Simulation summary

crystal, system, theory, remark, "Ga 1s binding energy shift in the initial-state approximation, relative to the Ga mean in the pristine film [eV]", change in the atom's initial-state Ga 1s binding energy on introducing the defect [eV]
amorphous InGaZnO4 (a-InGaZnO4), "Ga atom (bonded to 5 O; 3.82 Å from the defect) at an O vacancy (charge +2; the missing O was bonded to 2 In, 1 Ga and 1 Zn; nearest metals Ga at 2.2 Å, Zn at 2.4 Å, In at 2.4 Å, In at 3.0 Å and Zn at 3.4 Å)", r2SCAN meta-GGA, "not checked against measurements; a learned potential made the glass; without the cell's charged background, about 0.2 eV higher per unit of positive charge; with the core hole its sign may differ", 0.14, 0.07